* Si(111), with one H on each top Si atom, etch step (*Si)3SiH + CF2(g) → (*Si)2SiH-CF2-*Si (CF2 inserting into the Si-Si back bond), 1.15 nm² cell: r2SCAN+rVV10 Si-C distance at the transition state (a bond that the reaction forms, shorter of two) 1.89 Å, Si-C distance at the transition state (a bond that the reaction forms, longer of two) 2.37 Å, Si–Si distance at the saddle point, bond broken by the reaction 2.62 Å, lower-bound estimate of the imaginary harmonic frequency at the transition state 202 cm-1
* bare Ru(0001), reaction SiMe3(NHSiMe3) → Si2C5H16N* + CH3* (SiMe3(NHSiMe3) = hexamethyldisilazane), 1.01 nm² cell: r2SCAN+rVV10 Si–C separation at the saddle point for the bond that breaks 1.98 Å, lower bound on the imaginary frequency along the reaction coordinate at the transition state 174 cm-1
* otherwise H-covered 4H-SiC(000-1), reaction SiCl3CH3(g) → SiCl2CH3* + Cl* (dissociative adsorption) at two neighbouring top atoms (bare C and bare C), surface supercell of 0.98 nm²: r2SCAN+rVV10 TS distance between the Si and C atoms that become bonded 3.35 Å, TS distance between the Cl and C atoms that become bonded 2.17 Å, R(Si-Cl) in the transition-state geometry, bond broken 2.14 Å, lower-bound estimate of the transition structure's imaginary frequency 135 cm-1
* amorphous SiO2 with 4.1 × 10¹⁴ F atoms/cm², etch step (*O)2SiF2 + CF3(g) → (*O)SiF2(CF3) + *O• (CF3• breaking the Si-O back bond, from the Si side), initial bond lengths of one Si at the site: Si–F 1.56, 1.58 Å and Si–O 1.60, 1.61 Å, 1.61 Å bond cleaved, 1.45 nm² cell: r2SCAN+rVV10 (remark: one patch of a glass that a learned potential made; one site of one small amorphous model; the surface is metastable, as it has a lower form) Si-C distance at the transition state (a bond that the reaction forms) 1.94 Å, silicon–oxygen separation in the transition state for the bond that breaks 2.15 Å
* clean Mo(110) surface, reaction C3H7Si* → C3H7* + Si* at a full inhibitor layer of trichloro(propyl)silane (bound by Si(nPr)Cl3 → SiC3H7* + 3 Cl*; 2.0 per nm²), supercell area of 1.54 nm²: r2SCAN+rVV10 (remark: other bonds change too) Si–C separation at the saddle point for the bond that breaks 2.34 Å, lower bound on the imaginary frequency along the reaction coordinate at the transition state 313 cm-1, ZPVE contribution to the activation energy -0.10 eV